formula, space group, case, method, remark, result
amorphous SiO₂ with 1.4 free OH per nm², -, "ligand transfer O* + Hacnac → O-H* + acnac* (acnac = 4-iminopent-2-en-2-olate), which hands acnac to a top Si atom (originally bonded to 4 O), 1.45 nm² surface cell", rev-vdW-DF2//r2SCAN+rVV10, "not checked against measurements; a higher saddle may lie on the way; another Si also takes a fifth neighbour, which the equation doesn't show; one patch of a glass that a learned potential made; the barrier may be largely the molecule's release from another site; the site is in a strained three-membered ring; the surface is metastable, as it has a lower form", activation energy from the adsorbed state 1.98 eV; transition-state energy relative to the separated reactants -0.12 eV; reverse activation energy 0.77 eV
monoclinic HfO2, P21/c, "Hg on Hf's site, charge -1, spin 1/2, about C1 symmetry, nucleus: Hf with 7 O at 2.05 to 2.26 Å, 2.08 Å from the atom with the most spin", HSE06 hybrid DFT, -, local spin population from Voronoi analysis -0.005 electrons; d-orbital spin population in the atom's PAW sphere -0.005 electrons
IrO₂, P4₂/mnm, "palladium diffusion by exchange with a vacancy, substitutional on the Ir site, paired with V_Ir", RPBE on r2SCAN geometries, the same calculation in r2SCAN missed its lab check; a structure wasn't relaxed in its final electronic state, extrinsic diffusion activation energy (fixed vacancy concentration) 3.81 eV
reaction HfH(cyclo[CCHCHCHCH])CpCl* → HfHCpCl* + cyclo[CCHCHCHCH]* on Hf/N-terminated HfN(100), -, -, RPBE//rev-vdW-DF2, -, activation energy from the adsorbed reactant 1.55 eV
"indium gallium oxide (amorphous, 1 In per 2 Ga)", -, "Ga atom (bonded to 4 O; 3.14 Å from the defect) at interstitial H (charge -1; as a hydroxyl; nearest metals Ga at 2.5 Å, Ga at 2.6 Å, In at 2.8 Å, In at 3.0 Å and In at 3.1 Å)", HSE06 on r2SCAN geometries, "such values missed their lab check; a learned potential made the glass; metals trap two of the electrons, and in HSE06 such forms are almost never as stable as charge +1; includes a lasting rearrangement of the glass", C_Q (e²qQ/h) of ⁷¹Ga 14.1 MHz
amorphous Ga-Zn oxide (Ga:Zn = 5:1), -, "O atom (bonded to 2 Ga and 1 Zn at 1.83 to 2.02 Å), defect-free, quenched sample 8", r2SCAN with semicore states, such values missed their lab check; a learned potential made the glass, electric quadrupole coupling constant C_Q of the O-17 nucleus 5.47 MHz
amorphous Al₂O₃ surface with OH at an areal density of 7.2 nm⁻², -, "Zr atom (in C8H25N4Zr; bonded to 4 N, and to 2 O of the surface) of reacted Zr(NMe2)4 (turned into C8H25N4Zr (with H from the slab, on O)), at a coverage of 0.45/nm²", r2SCAN ΔSCF on r2SCAN+rVV10 geometries, "not checked against measurements; one small patch, and a learned potential made the glass; the surface is metastable, as it has a lower form; other products may be lower; less sure for a transition metal in a compound", Zr 3d5/2 binding energy shift referenced to Zr bonded to 4 N in gas-phase tetrakis(dimethylamido)zirconium 0.15 eV; initial-state part of the Zr 3d5/2 shift (relative to Zr bonded to 4 N in gaseous Zr(NMe2)4) 0.71 eV; final-state (screening) part of the Zr 3d5/2 shift (relative to Zr bonded to 4 N in gaseous Zr(NMe2)4) -0.56 eV
Cl on the Cu site at the (101)[010] symmetric tilt grain boundary in θ-CuAl₂, -, solute concentration at the boundary of 1 atom/0.92 nm², GGA-PBEsol, not checked against measurements; a lower structure of the clean boundary exists; may depend strongly on the coverage; the solute relaxes over 1 Å off that site, "segregation energy from its most stable form, off the lattice sites beside an empty Cu site, in bulk CuAl2 (negative if bound) (most stable site) -1.01 eV"
2H-AlN, -, "Zn_Al–Vac_N center, total spin moment of 1 μB in the +1 charge state and 0 μB in the 0 charge state", DD-r2SCAN + one-dimensional multiphonon theory with HSE06 coupling, "from an extrapolated curve; depends on where the coupling is taken; such values missed their lab check badly, and real capture can be far faster", "direct nonradiative multiphonon hole capture cross section at T = 300 K, initial charge state 0 5.4e-18 cm²"
reaction 11/3 Ni2Al3(s) + Ni(acac)2(g) → 4/3 Al2O3(s) + 25/3 NiAl(s) + 13/2 C(s) + 7/2 CH4(g), -, acac: acetylacetonate, rev-vdW-DF2, "this method missed its lab check, putting depositions too far uphill", "ΔEel for the reaction -15.95 eV; Gibbs reaction energy at 200 °C, all gases at 1 bar each -17.18 eV; Gibbs reaction energy at 300 °C, all gases at 1 bar each -17.38 eV; Gibbs reaction energy at 400 °C, all gases at 1 bar each -17.56 eV"
"gallium zinc oxide (amorphous, 1 Ga per 5 Zn)", -, "O atom (bonded to 4 Zn at 1.85 to 2.07 Å), melt-quench model no. 6, without defects", r2SCAN with semicore states, such values missed their lab check; a learned potential made the glass, electric quadrupole coupling constant C_Q of the O-17 nucleus 2.39 MHz
bilayer of GaSe-type Ga2SSe (S-Ga-Ga-Se from the bottom) on HfS2 sliding from AbC AbbA to AbC BccB stacking, -, "registry given bottom first, anions in caps, strained to a shared lattice constant a", DFT-LDA, not checked against measurements; the LDA lacks long-range dispersion, interlayer binding energy (in AbC AbbA stacking) 10.66 meV/Å²
clean Si(100)-p(2×2) with buckled dimers, -, "surface Si atom (bonded to 3 Si, and to I of the adsorbate; 0.4 Å below the adsorbate-free surface's top heavy atom; one of 3 alike) beside intact adsorbed TiI4, at a coverage of 0.85/nm²", r2SCAN ΔSCF on r2SCAN+rVV10 geometries, "its lab check passed, but had no case like this; at best metastable, as a reacted form is lower", "Si 2p3/2 core-level shift excluding final-state screening, relative to the same line of the substrate 0.75 eV"
a single Ni adatom on Cu(110) under 1.5% of biaxial compression, -, -, r2SCAN+rVV10, this method missed its lab check on metal adatoms, "Ead, free-atom reference (negative for exothermic adsorption) -3.771 eV"
reaction Sc(Me-amd)Cp2* → Sc(Me-amd)(Cp)* + (Cp)* on Al/Sc-terminated Al3Sc(111) precovered with 3.4 C2H5 per nm², -, "2.03 nm² cell, Me-amd: N,N'-dimethylacetamidinate", r2SCAN+rVV10//rev-vdW-DF2, the same calculation in rev-vdW-DF2 missed its lab check on clean surfaces' barriers; any barrier to entering the layer is left out, energy of the activated complex relative to the reactant in the gas phase 0.30 eV
pristine monoclinic ZrO₂(-111), -, "Br atom (bonded to 2 Zr of the surface) of reacted Br2 (split into Br (on Zr) and Br (on O and Zr)), at a coverage of 0.75/nm²", r2SCAN ΔSCF on r2SCAN+rVV10 geometries, not checked against measurements; other products may be lower, Br 3d5/2 binding energy shift relative to Br bonded to Br in gas-phase Br₂ -4.02 eV; ΔBE_initial(Br 3d5/2) vs Br bonded to Br in gas-phase Br₂ -2.04 eV; final-state contribution ΔE_final to the Br 3d5/2 BE shift from Br bonded to a neighboring Br in gaseous Br₂ -1.98 eV
MoP, P-6m2, "free-standing 1.12 nm thick (10-10) film, asymmetric slab of 8 atomic layers, ordered O adlayer (9.7 atoms/nm²) on the P-terminated top surface", r2SCAN meta-GGA, -, O height above the topmost atom of the film 1.16 angstrom; shortest O–P adsorbate–substrate distance 1.54 angstrom
amorphous phase of In-Ga-Zn-O with 3:1:1 cation stoichiometry, -, "O atom (bonded to 3 In and 1 Zn; 2.58 Å from the defect) at an O vacancy holding one H (charge +1; as H on metal; the missing O was bonded to 4 In; nearest metals In at 2.1 Å, In at 2.2 Å, In at 2.6 Å, In at 2.6 Å and In at 3.7 Å)", LAK on r2SCAN geometries, such values missed their lab check; a learned potential made the glass, electric quadrupole coupling constant C_Q of the O-17 nucleus 2.54 MHz
"aqueous conversion of [Hg(C3H2O4)(OH)(H2O)]⁻ (T-shaped, singlet, ligand bound by 1 carboxyl O) to [Hg(C3H2O4)(OH)]⁻ (T-shaped, singlet, ligand bound by 2 carboxyl O)", -, "balanced by liquid water; ligand, in any protonation state: malonate", r2SCAN-D4/SMD//B3LYP-D4 with no outer waters, not checked against measurements, standard Gibbs energy difference (products − reactants) at 25 °C 6.4 kJ mol⁻¹
the gas-phase protolysis Si(CH3)4 + HBr → SiBr(CH3)3 + CH4, -, -, PBE0-D3(BJ)//ωB97X-D3(BJ), -, H(products) − H(reactants) at 298 K -111.4 kJ mol⁻¹
clean (110)-oriented GaAs surface, -, "Cl atom (bonded to Ti, and to Ga of the surface; one of 2 alike) of intact adsorbed TiCl4, at a coverage of 0.74/nm²", HSE06 ΔSCF on r2SCAN+rVV10 geometries, "its lab check passed, but had no case like this", "Cl 2p3/2 BE (vs. E_vac of the adsorbate-free surface, one-point calibration to experiment) 203.76 eV"
otherwise bare InN(10-10), -, "reaction OH* → O* + H* (decomposition of an adsorbed fragment; the group's H moves to a surface N atom that is three or more bonds from its site, and its O atom bonds to a surface In atom that is two bonds from its site) at two bonded surface atoms (In-OH and N-H), 1.61 nm² surface cell", r2SCAN+rVV10, -, transition-state Bader charge of the reacting In atom 1.44 e; transition-state Bader charge of the reacting N atom -1.48 e; transition-state Bader charge of the reacting O atom -1.19 e; transition-state Bader charge of the reacting H atom 0.53 e
Ba/Ta co-doped orthorhombic Pbcn HfO₂ with 3.12% Ba and 6.25% Ta on the cation sites, -, "zero pressure, one Hf₂₉Ta₂BaO₆₄ SQS", r2SCAN+rVV10, -, V per cation 36.53 Å3
bare (110)-oriented niobium surface, -, "ordered monolayer of the phosphonic acid C12H27O3P (R-PO(OH)2 → RPO3H* + ½ H2, R = dodecyl), 4.34 molecules/nm², 1 per cell", rev-vdW-DF2, this kind of calculation missed its lab check, "ML thickness (top atom of uncoated substrate to top atom of film, leaving out H) 15.3 angstrom"